DFT results

Q: What does r2SCAN+rVV10 give for tetragonal Cu2GaBTe4 (I-4)?
A: The G is 35 GPa and the tensile modulus is 89 GPa.

Q: What does r2SCAN give for NaPrBiScO6 (Pc)?
A: The G is 71 GPa and the tensile modulus is 183 GPa.

Task: estimate the r2SCAN+rVV10 result for monoclinic Cs2Be17FeHf18Te18 (C2).
Answer: G 22 GPa and tensile modulus 52 GPa

Task: estimate the r2SCAN result for monoclinic ordered Ba0.25Sr0.75Ag (Pm).
Answer: G 14 GPa and tensile modulus 36 GPa

Q: What does r2SCAN give for trigonal Ti4Au5C3 (P-3m1)?
A: The G is 72 GPa and the tensile modulus is 191 GPa.

Task: estimate the r2SCAN result for trigonal B6O3N4 (P31m).
Answer: G 71 GPa and tensile modulus 172 GPa

Task: estimate the r2SCAN+rVV10 result for cubic IrSb3 (Im-3).
Answer: G 70 GPa and tensile modulus 173 GPa

Q: What does r2SCAN give for Y3Zr3AuBi2 (P-62m)?
A: The G is 43 GPa and the tensile modulus is 109 GPa.